Calculated properties

## Nb$_{5}$S$_{2}$ [I4/mmm], (110) facet, film 7.1 angstroms in thickness
r2SCAN+rVV10 results
electronic DOS in a window of about ±0.2 eV centered on the Fermi energy: 0.974 states/eV per atom

## Pt$_{12}$FeHf$_{3}$ [P4/mmm], neutral Fe on the Hf site (FeHf) (site 1 of 2), 32-atom supercell, referenced to the pure elements
SevenNet-l3i5 (machine-learned potential) results
E$_{form}$: 3.6 eV